DFT results

1. Cr4AgZnSe8 in I-4m2: hybrid DFT (HSE06) density of states within about 0.4 eV of the Fermi energy 0.236 states/eV per atom, spin polarization near the Fermi level 38.89 %, largest single-site spin moment (m_max) 3.140 μ_B
2. RuFeIr6 in P4/mmm, point defect Os(Ru), 1/4 substitution: PET-OMat-S (machine-learned potential) ΔE_sub 0.11 eV